First-principles data

Formula & Space group & Method & Formation enthalpy [eV atom⁻¹] \\
\hline
Y$_2$Al$_2$C$_3$ (yttrium aluminum carbide) & #166 & r²SCAN+D3 & -0.5 \\